Calculated properties

1. trigonal Pt4SeS7 (space group P3m1), 2D sheet, 2 layers thick: r2SCAN+D3(BJ) energy of cleavage 0.45 J/m²
2. hexagonal indium gallium aluminum oxide In2GaAlO6 (space group P-6m2), neutral Ga antisite on the In site, 30-atom cell, chemical potentials of the pure elements: PBEsol+D3(BJ) (remark: doubtful: it includes the strain energy of another functional's geometry) E_f -0.41 eV
3. Heusler LiAg2In: PW91 (remark: doubtful) density of states within about 0.4 eV of the Fermi energy 0.303 states/eV per atom
4. zinc selenide: PET-MAD-S 1.6 (machine-learned potential) maximum phonon frequency at Γ (simulation cell) 211.2 cm⁻¹
5. orthorhombic Pt2GeSi(100) surface (space group Pmn21), d_slab = 5.5 Å: PET-OMat-S (machine-learned potential) surface energy σ 1.18 J/m²
6. L12 AuCu3 (space group Pm-3m), Hg substituting for Au, 1 in 8: PBE a-axis length 3.795 Å, avg. dopant–NN distance (12 neighbors) 2.712 Å, relative change in volume per atom 0.846 %
7. SnHfS3 (space group Pnma), (010) surface, 5.5 Å film: PBEsol average nearest-neighbor distance 2.454 Å, vertical distance between the film's topmost and bottommost nuclei 6.099 Å, closest atom–atom distance 2.358 Å
8. orthorhombic hafnium tungsten oxide HfWO4(010) surface (space group Pmmm), d_slab = 10.3 Å: r2SCAN density of states within about 0.2 eV of the Fermi energy 0.595 states/eV per atom
9. triclinic Sb4Se3Te3 (space group P-1), neutral Te antisite on the Sb site (next to 2 Se and 4 Te), 30-atom cell, chemical potentials of the pure elements: PBEsol E_f 0.82 eV
10. alpha-calcium fluoride(111) surface, d_slab = 12.7 Å: LDA calculated bandgap 6.54 eV; vs measured: bulk CaF2 (fluorite, Fm-3m): band gap = 12.0 eV
11. trigonal V3CN2 (space group P-3m1): LDA (remark: doubtful: it includes the strain energy of another functional's geometry) ΔEf -1.14 eV atom⁻¹
12. NbZrTi2Si4 (space group Pm), Ge substituting for Si (site 1 of 4), 25% Ge: PBEsol a-axis length 5.099 Å, lattice parameter b 3.689 Å, unit-cell parameter c 6.653 Å, avg. dopant–NN distance (9 neighbors) 2.642 Å, relative change in volume per atom 1.825 %
13. monoclinic Fe-Pt-Ni compound Fe3PtNi2(100) surface (space group C2/m), d_slab = 15.3 Å: PBEsol work function φ 4.31 eV
14. MgCdSSe (space group P3m1): PBEsol incompressibility 53 GPa
15. rhombohedral Nb-Mn compound NbMn(10-10) surface (space group R-3m), d_slab = 6.0 Å: LDA (remark: doubtful) density of states within about 0.2 eV of the Fermi energy 1.282 states/eV per atom
16. orthorhombic Ti-Ta-Al compound TiTaAl2(110) surface (space group Pmmm), d_slab = 9.3 Å: r2SCAN calculated bandgap 0.00 eV
17. monoclinic Be2Zn3Se2Te3 (space group Cm), Bi-on-Te substitution (site 2 of 3), 1/9 substitution: RPBE+D3+U (remark: doubtful: the moment doesn't fit the electron count, so bands are partly filled on this k-mesh) net spin magnetisation per cell 0.553 μ_B, maximum local spin moment 0.134 μ_B
18. MgHgO2 (space group P3m1), (11-20) surface, 10.1 Å film: PBE (remark: doubtful: it includes the strain energy of another functional's geometry) surface energy σ 0.78 J/m²
19. orthorhombic Ir-Co-Al compound IrCo2Al(010) surface (space group Immm), d_slab = 8.2 Å: PET-OMat-S (machine-learned potential) surface energy σ 1.92 J/m²
20. tetragonal titanium niobium nitride TiNbN2(001) surface (space group I41/amd), d_slab = 6.5 Å: PBE average nearest-neighbor distance 2.086 Å, vertical distance between the film's topmost and bottommost nuclei 4.587 Å, closest atom–atom distance 1.964 Å
21. SnPt2S2TeSe3, sheet: PBEsol (remark: doubtful) ionization potential 5.62 eV
22. KMgAs (space group P4/nmm), Cu substituting for Mg, 1 in 8: PBE ΔE_sub 1.85 eV
23. orthorhombic titanium molybdenum silicide TiMoSi4(110) surface (space group F222), d_slab = 6.0 Å: LDA surface energy σ 2.72 J/m²
24. cubic gallium nitride(110) surface, d_slab = 4.8 Å: PW91 (remark: doubtful: it includes the strain energy of another functional's geometry) surface energy σ 1.90 J/m²